Simulation summary

| Formula | System | Theory | Remark | Result |
|---|---|---|---|---|
| initially bare tetragonal SrTiO3(001), TiO2-ended, after replacing 0.8 O per nm² by 2 F each | 1.21 nm² cell | r2SCAN+rVV10 | from a provisional projection | mean ICOHP of the intact back bonds to O before the modification (surface Ti bonded to 1 F of the added atoms) -4.63 eV; mean ICOHP of the intact back bonds to O after the modification (surface Ti bonded to 1 F of the added atoms) -5.57 eV |
| gas-phase protonolysis of the hfac ligand of Rh(hfac)(CO)₂ by HI, forming RhI(CO)₂ and Hhfac | Hhfac: hexafluoroacetylacetone (enol), hfac: hexafluoroacetylacetonate | r2SCAN-D4//ωB97X-D3(BJ) | the same calculation in ωB97M-V missed its lab check on activation energies | activation enthalpy at 298 K (from separated reactants, singlet path) 63.0 kJ/mol |
| the gas-phase protolysis Al(CH3)2Cl + CH3CH2OH → Al(CH3CH2O)(CH3)Cl + CH4 | - | r2SCAN-D4//ωB97X-D3(BJ) | the same calculation in ωB97M-V missed its lab check on activation energies | activation enthalpy at 298 K (from separated reactants, singlet path) -43.9 kJ/mol |
| CH₃ on O-precovered Mo(110) (8.0 O/nm²) | 1.12 nm² cell | rev-vdW-DF2 | - | net Bader charge on the adsorbate -0.38 e; work function change on adsorption -0.22 eV; highest harmonic wavenumber of the adsorbate 2974 cm-1 |
| aqueous-phase Ge–Ge cleavage reaction of GeH₂(GeH₃)-GeH₃ (a cluster model for Ge) with HF | 6 further explicit waters, etchant at 1 mol/L, an alternative to the lowest path found, direct path with no adduct | LC-ωPBE-D3(BJ)/SMD//B3LYP-D4 | this method missed its lab check; rough, as a constrained structure stands in for a saddle; ωB97M-V's barriers for Ge and SiGe are far above those from measured etch rates | Gibbs energy barrier at 25 °C (largest rise from the reactants or any minimum reached first) 177.9 kJ/mol |
| a shorted capacitor of wurtzite Al0.67Sc0.33N (0001) between W(110) electrodes | 10 cation planes thick, ordered alloy with zigzag chains of the rarer cation, bcc W strained to fit the film, abrupt single-domain model | RPBE on r2SCAN+rVV10 geometries | the same calculation in r2SCAN+rVV10 missed its lab check; includes any change in the interface's bonding | change in the electron barrier on polarization switching (pointing away from the electrode minus toward it) -0.50 eV |
| Ge,Ce-codoped polar orthorhombic Hf₀.₅Zr₀.₅O₂ (Pca2₁) with 3.12% Ge and 3.12% Ce on the cation sites | stress-free, one quasi-random Hf15Zr15GeCeO64 cell, single domain, axis 1 the long one and 3 along the polarization as counted from fluorite | r2SCAN | not checked against measurements | piezoelectric constant d33 -1.9 pm/V; piezoelectric constant d31 -4.8 pm/V; piezoelectric constant d32 -2.1 pm/V; piezoelectric constant d15 -4.3 pm/V; piezoelectric constant d24 8.6 pm/V; piezoelectric constant d33,f of a clamped film (along c) -3.83 pm/V |
| H/Si(111) surface, H-covered everywhere but the reaction site | reaction F* + H* → HF(g) (recombinative desorption) at two neighbouring top atoms (Ge-F and Ge-H), 1.15 nm² cell | transition-state theory on HSE06-D3(BJ)//r2SCAN+rVV10 | r2SCAN+rVV10 missed its lab check on barriers; a state with two lone dangling bonds may have a lower, spin-polarized form; the products lie above the transition state | log10 of the rate constant of crossing the barrier in s⁻¹ (400 °C) -0.7; log10 of the rate constant of crossing the barrier in s⁻¹ (600 °C) 2.5; log10 of the rate constant of crossing the barrier in s⁻¹ (800 °C) 4.5; log10 of the rate constant of crossing the barrier in s⁻¹ (1000 °C) 5.8 |